SnGeSi$_4$ in P3m1, +0.75% uniaxial strain parallel to [1$\bar{1}$00] | DFT-PBE | cell length a 4.058 angstrom | lattice parameter c 9.905 angstrom | density 3.587 g/cm^3 | mean distance to the closest neighbouring atom 2.426 angstrom | shortest Sn–neighbor distance in the first coordination shell 2.538 angstrom | longest Sn bond length in the first coordination shell 2.624 angstrom
SnSi$_2$CGe$_2$ in P3m1, at 8 gigapascals | DFT-PBEsol | volume per atom 15.9 A^3/atom